First-principles data

formula, symmetry, functional, result
Mg4SSeTe2, Pm, SevenNet-0 (machine-learned potential), Hill shear modulus 15.58 GPa; Young's modulus (Voigt–Reuss–Hill average) 41.31 GPa; Poisson's ratio (Hill) 0.326; aggregate compressional wave velocity VP 4.290 km s⁻¹; transverse sound velocity vt of the polycrystalline aggregate 2.180 km s⁻¹; elastic-constant Debye temperature TD 235.8 K
Fe4Co3Ni, P4/mmm, MEAM (force field), Hill shear modulus 69.93 GPa; Young's modulus (Voigt–Reuss–Hill average) 188.3 GPa; stiffness matrix element C11 235.0 GPa; stiffness matrix element C12 189.6 GPa; stiffness matrix element C13 191.2 GPa; stiffness matrix element C33 229.1 GPa
Cd4Hg2SeS5, P3m1, PBEsol, Hill shear modulus 16.64 GPa; Young's modulus (Voigt–Reuss–Hill average) 45.65 GPa; stiffness matrix element C11 87.62 GPa; stiffness matrix element C12 48.11 GPa; stiffness matrix element C13 42.41 GPa
Ag2HgGeS4, I-4, PET-MAD-S 1.6 (machine-learned potential), Hill shear modulus 13.46 GPa; Young's modulus (Voigt–Reuss–Hill average) 37.32 GPa; stiffness matrix element C11 66.27 GPa; stiffness matrix element C12 51.03 GPa; stiffness matrix element C13 48.71 GPa; stiffness matrix element C33 62.11 GPa
ZnSc2PbO6, P-6m2, SevenNet-l3i5 (machine-learned potential), Hill shear modulus 23.38 GPa; Young's modulus (Voigt–Reuss–Hill average) 66.54 GPa; stiffness matrix element C11 177.1 GPa; stiffness matrix element C12 167.1 GPa; stiffness matrix element C13 101.2 GPa; stiffness matrix element C33 205.0 GPa
LiLu4InS8, F-43m, PET-OMat-S (machine-learned potential), Hill shear modulus 24.01 GPa; Young's modulus (Voigt–Reuss–Hill average) 63.06 GPa; stiffness matrix element C11 80.73 GPa; stiffness matrix element C12 43.97 GPa; stiffness matrix element C44 28.71 GPa
TiAs, Fm-3m, MACE-MPA-0 (machine-learned potential), Hill shear modulus 71.67 GPa; Young's modulus (Voigt–Reuss–Hill average) 177.3 GPa; stiffness matrix element C11 301.5 GPa; stiffness matrix element C12 17.86 GPa; stiffness matrix element C44 43.68 GPa; Poisson's ratio (Hill) 0.237
InGaS2, P-6m2, r²SCAN+D3(BJ), Hill shear modulus 19.27 GPa; Young's modulus (Voigt–Reuss–Hill average) 48.50 GPa; stiffness matrix element C11 96.72 GPa; stiffness matrix element C12 29.14 GPa; stiffness matrix element C13 9.23 GPa